r²SCAN predicts that GaAl₂N₃ (space group I4/mmm) (ε_biax = -2.4% in the (001) plane) has an energy relative to the unstrained cell of 16.10 meV/atom and a mean in-plane stress, positive in tension of -12.96 GPa.
r2SCAN+rVV10 gives zinc-blende BeSe (space group F-43m) (-0.5% biaxial strain in the (001) plane) an energy relative to the unstrained cell of 0.422 meV/atom and a mean in-plane stress, positive in tension of -0.740 GPa.